At the r²SCAN level, AlBP2 (P3m1, No. 156) shows a ρ of 2.595 g cm⁻³, an avg. NN distance rNN of 2.088 Å, an a of 3.508 Å, a lattice parameter c of 5.988 Å and a ⟨dNN⟩ (Al site, 4-fold coordination) of 2.288 Å.
According to r²SCAN, NbMoSi4 (Cmme) has a ρ of 5.958 g cm⁻³, an avg. NN distance rNN of 2.630 Å, an a of 4.591 Å, a b-axis length of 7.991 Å, a lattice parameter c of 9.153 Å and a ⟨dNN⟩ (Nb site, 10-fold coordination) of 2.660 Å.
According to r²SCAN, AgSn3 (Cmmm, No. 65) has a ρ of 7.796 g cm⁻³, an avg. NN distance rNN of 3.231 Å, an a of 6.566 Å, a b-axis length of 8.750 Å, a lattice parameter c of 3.441 Å and a ⟨dNN⟩ (Sn site, 12-fold coordination) of 3.275 Å.
At the rev-vdW-DF2 level, HfNbSe6Ta (P3m1, No. 156) shows a ρ of 7.554 g cm⁻³, an avg. NN distance rNN of 2.629 Å, an a of 3.557 Å, a lattice parameter c of 18.58 Å and a ⟨dNN⟩ (Ta site, 6-fold coordination) of 2.620 Å.
At the GGA-PBE level, FeGe2La2Mo (P-4m2, No. 115) shows a ρ of 7.242 g cm⁻³, an avg. NN distance rNN of 2.755 Å, an a of 4.083 Å, a lattice parameter c of 7.907 Å and a ⟨dNN⟩ (Ge site, 4-fold coordination) of 2.589 Å.
At the PBE+D3(BJ) level, Cl2InNbP2 (P2/m, No. 10) shows a ρ of 4.282 g cm⁻³, an avg. NN distance rNN of 2.525 Å, an a of 5.964 Å, a b-axis length of 3.202 Å, a lattice parameter c of 6.934 Å and a lattice angle β of the conventional cell of 94.04 °.
According to PBE+D3(BJ), ZnMg3O4 (P4mm) has a ρ of 2.895 g cm⁻³, an avg. NN distance rNN of 1.993 Å, an a of 3.979 Å, a lattice parameter c of 7.329 Å and a ⟨dNN⟩ (Mg site, 4-fold coordination) of 1.992 Å.
According to GGA-PBEsol, HfN5Nb2Zr2 (R3m, No. 160) has a ρ of 9.181 g cm⁻³, an avg. NN distance rNN of 2.221 Å, an a of 3.164 Å, a lattice parameter c of 38.61 Å and a ⟨dNN⟩ (Hf site, 6-fold coordination) of 2.220 Å.